Computed values

Q: What does scalar-relativistic PBE0 give for the isolated neutral Ti–Nb diatomic system (classical trajectories on the repulsive branch of the lowest potential curve found, at the stated c.m. energy) (remark: not checked against measurements)?
A: The σm at 100 eV is 3.73 Å², the σm at 300 eV is 2.39 Å², the σm at 1000 eV is 1.32 Å² and the σm at 3000 eV is 0.656 Å².

Q: What does scalar-relativistic Hartree-Fock give for the isolated neutral H–As diatomic system (classical trajectories on the repulsive branch of the lowest potential curve found, at the stated c.m. energy) (remark: not checked against measurements)?
A: The σm at 100 eV is 0.897 Å², the σm at 300 eV is 0.383 Å², the σm at 1000 eV is 0.135 Å² and the σm at 3000 eV is 0.0427 Å².

Task: estimate the scalar-relativistic PBE0 result for the isolated neutral Co–Ni diatomic system (classical trajectories on the repulsive branch of the lowest potential curve found, at the stated c.m. energy) (remark: not checked against measurements).
Answer: σm at 100 eV 3.15 Å², σm at 300 eV 1.97 Å², σm at 1000 eV 1.06 Å² and σm at 3000 eV 0.565 Å²

Task: estimate the scalar-relativistic MP2 result for a single gas-phase pair of neutral Bi atoms (classical trajectories on the repulsive branch of the lowest potential curve found, at the stated c.m. energy) (remark: not checked against measurements).
Answer: σm at 100 eV 6.55 Å² and σm at 300 eV 4.39 Å²